{"formula": "Hf3Mo3SiAs2", "sg": "P-62m", "xc": "DFT (r2SCAN)", "volume [Å³ per atom]": 16.6}